DFT results

orthorhombic magnesium silicon nitride (space group Pna2₁, #33)
functional: r2SCAN+rVV10
largest acousto-optic figure of merit for longitudinal sound: 0.43 10⁻¹⁵ s³/kg
largest Brillouin figure n⁷p²/ρv: 19.9 10⁻⁹ m² s/kg
change of the mean refractive index with pressure: -1.55 10⁻³ per GPa
largest stress-optic coefficient: 2.24 per TPa

K₄Tl₈La₄SeS₁₁ (space group Pm, #6)
functional: r2SCAN+rVV10
largest acousto-optic figure of merit for longitudinal sound: 696.60 10⁻¹⁵ s³/kg
largest Brillouin figure n⁷p²/ρv: 3134.1 10⁻⁹ m² s/kg
change of the mean refractive index with pressure: 87.01 10⁻³ per GPa

MoTe₃O₉ (space group P31c, #159)
functional: r2SCAN+rVV10
largest acousto-optic figure of merit for longitudinal sound: 105.70 10⁻¹⁵ s³/kg
largest Brillouin figure n⁷p²/ρv: 987.7 10⁻⁹ m² s/kg
change of the mean refractive index with pressure: 34.17 10⁻³ per GPa
largest stress-optic coefficient: 17.91 per TPa

Lu₄Zr₃O₁₂ (space group P1̄, #2)
functional: r2SCAN+rVV10
largest acousto-optic figure of merit for longitudinal sound: 0.71 10⁻¹⁵ s³/kg
largest Brillouin figure n⁷p²/ρv: 88.6 10⁻⁹ m² s/kg
change of the mean refractive index with pressure: 1.32 10⁻³ per GPa
largest stress-optic coefficient: 6.40 per TPa

BaSb₂B₂O₇ (space group R32, #155)
functional: r2SCAN+rVV10
largest acousto-optic figure of merit for longitudinal sound: 17.63 10⁻¹⁵ s³/kg
largest Brillouin figure n⁷p²/ρv: 492.9 10⁻⁹ m² s/kg
change of the mean refractive index with pressure: 10.71 10⁻³ per GPa
largest stress-optic coefficient: 23.3 per TPa

Cu₂InAlSeS₃ (space group P1, #1)
functional: r²SCAN
largest acousto-optic figure of merit for longitudinal sound: 25.44 10⁻¹⁵ s³/kg
largest Brillouin figure n⁷p²/ρv: 135.6 10⁻⁹ m² s/kg
change of the mean refractive index with pressure: -5.35 10⁻³ per GPa
largest stress-optic coefficient: 33.93 per TPa